Computed values

Calculations on ScRuP [Pnma] (spin-orbit: if heavy) with phonons alone in r2SCAN, at 300 K yield an intrinsic (phonon-limited) resistivity ρe-ph at T = 300 K (r²SCAN plus SOC correction, if any) of 62.04 μΩ cm and an electronic mean free path ℓ at T = 300 K of 4.98 nm.